With B3LYP-D4/C-PCM, we obtain for the intermediate in the aqueous cleavage of the Si-Ge bond of Si(GeH3)(OH)2-GeH3 (a cluster model of SiGe) by water (helped by HF) (3 further explicit waters, etchant at 1 mol/L, direct path with no adduct; at this point: with the bond broken and a new group on the center) a Si-Ge distance (bond to the leaving group) of 4.353 Å.
With r2SCAN with semicore states, we obtain for a Ga atom (bonded to 5 O at 1.87 to 2.04 Å) in a-Ga₂O₃ (non-defective cell, melt-quench realization 4) (remark: such values missed their lab check; a learned potential made the glass) a quadrupole coupling C_Q of ⁷¹Ga of 9.0 MHz.
Calculations on Na in an interstitial position in zinc-blende boron nitride with DD-RSH-CAM (remark: the carriers may be the host's own; a lower state may be missing; this method missed its lab check) yield a transition level above valence band (+1/0) of 5.27 eV and a transition level below conduction band (+1/0) of 1.27 eV.
With LAK on r2SCAN geometries, we obtain for an O atom (bonded to 4 In; 3.67 Å from the defect) at an O vacancy (charge 0; the missing O was bonded to 2 In and 2 Zn; nearest metals In at 2.1 Å, Zn at 2.1 Å, Zn at 2.6 Å, In at 3.2 Å and In at 3.5 Å) in amorphous In-Ga-Zn oxide (In:Ga:Zn = 4:2:3) (remark: such values missed their lab check; a learned potential made the glass; it may ionize in a larger cell; includes a lasting rearrangement of the glass) a quadrupole coupling C_Q of ¹⁷O of 3.13 MHz.
Calculations on ScI₂ adsorbed on the Al/Sc-terminated Al₃Sc(111) surface with RPBE//rev-vdW-DF2 (remark: the same calculation in rev-vdW-DF2 missed its lab check) yield a formation energy (against Sc(s), HI(g) and H2(g)) of -4.27 eV.
Calculations on HfCl4 adsorbed on a full inhibitor layer of 1-hexene (bound by BuCHCH2 → C6H11* + ½ H2; 3.4 per nm²) on clean W(110) surface (in-plane cell area 1.48 nm²) with r2SCAN+rVV10 yield a shortest distance from the molecule's Hf to an inhibitor's H of 3.26 Å, a height of the precursor's Hf above the undisturbed layer's top heavy atom of 0.5 Å and a net Bader charge of the adsorbed molecule of -0.03 e.
Calculations on a Zn atom (bonded to 4 O; 3.91 Å from the defect) at interstitial H (charge -1; as H on metal; nearest metals In at 1.9 Å, In at 1.9 Å, In at 3.1 Å, Zn at 3.1 Å and Zn at 3.2 Å) in amorphous ternary oxide containing indium and zinc in a mole ratio of 1 to 2 with r²SCAN (remark: not checked against measurements; a learned potential made the glass; usually not the lowest form at this charge; without the cell's charged background, about 0.2 eV higher per unit of positive charge; with the core hole its sign may differ) yield an initial-state Zn 1s binding-energy shift (relative to its element's mean in the defect-free film) of -0.23 eV and an initial-state Zn 1s binding-energy shift (relative to the same atom without the defect) of -0.10 eV.
With r2SCAN+rVV10, we obtain for the reaction PH3(g) → PH2* + H* (dissociative adsorption) at neighbouring atoms of two dimers in one row (bare Ge and bare Ge) on adsorbate-free Si(001)-(2×1) (in-plane supercell area 2.36 nm²) (remark: not checked against measurements; the adsorbed state is at another site) an adsorption energy before reaction (negative if bound) of -1.29 eV.
Calculations on Ga₂Ni₆Y₃ [No. 229] (r2SCAN-relaxed structure) with r2SCAN + Boltzmann transport with a constant relaxation time (remark: this method missed its lab check on Hall coefficients for a constant mean free path) yield an ordinary weak-field Hall coefficient at 295 K (negative if electron-like) of -8.12 ×10⁻¹⁰ m³/C.
With ωB97M-V//ωB97X-D3(BJ), we obtain for homolytic cleavage of the O–F bond in gaseous OF (remark: not checked against measurements) a bond dissociation energy at 0 K of 2.29 eV.
With detailed balance with unit sticking on optB88-vdW//rev-vdW-DF2, we obtain for Ni(Me-amd)2 adsorbed on Ni/Si-terminated NiSi(111) (Me-amd: N,N'-dimethylacetamidinate) (remark: the same calculation in rev-vdW-DF2 missed its lab check on binding energies) a log10 of the desorption rate constant in s⁻¹ (200 °C) of -29.3, a log10 of the desorption rate constant in s⁻¹ (300 °C) of -20.4 and a log10 of the desorption rate constant in s⁻¹ (400 °C) of -14.1.
With ωB97M-V/SMD//B3LYP-D4, we obtain for Si nitride Si-N bond cleavage by OH⁻ (Si(OH)₃-NH₂ cluster, aqueous phase) (4 additional explicit water molecules, 1 M etchant, associative mechanism) (remark: this method missed its lab check; the change with temperature is unreliable; ωB97M-V's Si-N barriers are far below those from measured etch rates) a Gibbs energy barrier at 80 °C (largest rise from the reactants or any minimum reached first) of 51.3 kJ/mol and a log10 of the Eyring rate per bond in s⁻¹ (80 °C, 1 mol/L of etchant) of 5.3.
With r²SCAN, we obtain for an O atom (bonded to 2 In and 1 Zn; 2.49 Å from the defect) at interstitial H (charge -1; as H on metal; nearest metals Zn at 1.6 Å, In at 2.1 Å, Zn at 2.5 Å, Ga at 2.5 Å and Zn at 3.2 Å) in amorphous 2:1:2 indium-gallium-zinc oxide (remark: not checked against measurements; a learned potential made the glass; usually not the lowest form at this charge; includes a lasting rearrangement of the glass; without the cell's charged background, about 0.2 eV higher per unit of positive charge; with the core hole its sign may differ) an initial-state O 1s binding-energy shift (relative to its element's mean in the defect-free film) of -0.39 eV and an initial-state O 1s binding-energy shift (relative to the same atom without the defect) of -0.39 eV.
With RPBE//rev-vdW-DF2, we obtain for the elementary step TiI₄* + SiCl₃* → TiI₃* + SiCl₃I* on Si-terminated C54-TiSi₂(111) (remark: this method puts whole depositions too far uphill) a reaction energy (each species adsorbed separately) of 0.07 eV.
With r2SCAN+rVV10, we obtain for the band of the antisymmetric C-H stretch of CH3 bonded to N (mixed with the antisymmetric C-H stretch of CH3 bonded to Si; the higher in wavenumber of 2 such; 2 modes per cell) at the reacting site after the step O-H* + SiMe3(NMe2) → O-SiMe2(NMe2)* + CH4 on SiO₂ (amorphous, surface OH: 4.1 nm⁻²) (1.5 nm² per periodic cell) (remark: such values missed their lab check in r2SCAN+rVV10; one small patch, and a learned potential made the glass; noisy force constants; the product may have lower forms) a harmonic wavenumber (intensity-weighted mean) of 3114 cm-1, an anharmonic wavenumber (Morse estimate) of 2985 cm-1 and a harmonic wavenumber with D in place of H of 2308 cm-1.
Calculations on the aqueous equilibrium [Ti(OH)4(H2O)2] + Cl⁻ + H⁺ ⇌ [TiCl(OH)3(H2O)2] + H2O with r2SCAN-D4/SMD//B3LYP-D4 with 12 explicit outer waters (remark: not checked against measurements, and ωB97M-V/SMD's mean absolute error on binding constants is 1.8 log units) yield a log10 of the equilibrium constant at 25 °C of 0.2.
With PBEsol on r2SCAN geometries, we obtain for Ni diffusion by exchange with a vacancy in TaTiN₂ [No. 141] (alloy with ordered site occupancy, diffusing atom at a N lattice site, forming a pair with a missing N atom) (remark: the same calculation in r2SCAN missed its lab check) an activation energy of diffusion at a fixed vacancy concentration of 2.20 eV.
With rev-vdW-DF2//r2SCAN+rVV10, we obtain for the reaction O-H* + Hf(NEtMe)4 → O-Hf(NEtMe)3* + HNEtMe (Hf(NEtMe)4 = tetrakis(ethylmethylamido)hafnium) at a full inhibitor layer of butylphosphonic acid (bound by BuPO3H2 + OH* → PC4H10O3* + H2O; 3.3 per nm²) on amorphous HfO2 with 6.7 OH per nm² (1.19 nm² cell) (remark: not checked against measurements; a structure isn't fully relaxed; from a constrained structure, not a true saddle; one patch of a glass that a learned potential made; other bonds change too) a transition-state energy (relative to the separated reactants) of 3.95 eV, an activation barrier (from the adsorbed state) of 4.67 eV and a shift of the transition-state energy by the inhibitor (inhibited less uninhibited surface, each at its best site) of 5.70 eV.
With r2SCAN+rVV10, we obtain for interstitial C at the coincidence interface of Pnma NiSi(010) with two sheets of graphene (most stable site, one solute atom per 1.13 nm², matched at 4:21 surface cells, rotated by 12.6°, graphene strained by 2.4% and 1%) (remark: an idealized interface, with no sites tried inside the graphene) a shortest C-Si distance from the solute of 1.82 Å, a shortest C-Ni distance from the solute of 1.95 Å, a Bader charge of the C solute of -2.00 e, a Hirshfeld magnetic moment of the C solute of 0.00 μB and a Voronoi volume of the C solute of 11.2 Å³.
Calculations on Si [Fd-3m] (in tension along [211], other stresses relaxed) with r²SCAN yield a transverse strain (perpendicular to the load and to [01-1], at 15% tensile strain) of -2.3 %, a transverse strain (perpendicular to the load and to [01-1], at 17.5% tensile strain) of -2.6 %, a transverse strain (perpendicular to the load and to [01-1], at 20% tensile strain) of -3.0 %, a transverse strain (perpendicular to the load and to [01-1], at 22.5% tensile strain) of -3.3 % and a transverse strain (perpendicular to the load and to [01-1], at 25% tensile strain) of -3.6 %.
With PBEsol on rescaled r2SCAN geometries, we obtain for a free-standing 1.14 nm thick (110) film of NiSi2 [Fm-3m] (6 atomic layers, 300 K, current along [1-10]) (remark: not checked against measurements) a ballistic conductance per width of 5.62 G₀/nm, a ballistic conductance per cross-sectional area of 0.381 ×10¹⁵ S/m², a ratio to the bulk's ballistic conductance per area of 0.652 and a ratio to the bulk's conductivity (at the same constant relaxation time) of 0.595.
Calculations on an isolated Co adatom at the B-type step (triangular microfacet) on Pt(111) with transition-state theory on r2SCAN+rVV10 with PBEsol's prefactor (remark: this method missed its lab check on barriers; the slab's magnetism may be an artefact) yield a rate per path of hopping on the terrace (25 °C) of 9.7e+08 s⁻¹, a rate per path of hopping on the terrace (100 °C) of 4.9e+09 s⁻¹, a rate per path of hopping on the terrace (250 °C) of 3.1e+10 s⁻¹ and a rate per path of hopping on the terrace (400 °C) of 8.8e+10 s⁻¹.
Calculations on solid Ga(C8H19Sb)(tBu)3 (C8H19Sb has SMILES C[CH2][Sb]([CH2]C)[C](C)(C)C) (molecular solid, P21/c, 4 f.u. per primitive cell) with rev-vdW-DF2 yield a mean Ga-C bond length of 2.058 Å, a mean Ga-Sb bond length of 2.894 Å, a shortest intermolecular C-H contact of 2.68 Å, a shortest intermolecular H-H contact of 2.17 Å and a shortest intermolecular C-C contact of 3.56 Å.
With HSE06 ΔSCF on r2SCAN+rVV10 geometries, we obtain for a surface N atom (bonded to 2 Si, and to O of the adsorbate; 0.2 Å below the adsorbate-free surface's top heavy atom) beside reacted O3 (split into O (on Si) and O2 (on N and Si)) on pristine (0001) facet of β-phase Si₃N₄ (0.67 nm⁻² coverage) (remark: its lab check passed, but had no case like this; the surface is metastable, as it has a lower form; other products may be lower; less sure, as electrons probably drifted into a level that the hole pulls down) a core-level N 1s binding energy (from the vacuum level of the adsorbate-free surface, calibrated to one measured line) of 405.38 eV and a core-level N 1s binding-energy shift (relative to the substrate's own line) of 2.72 eV.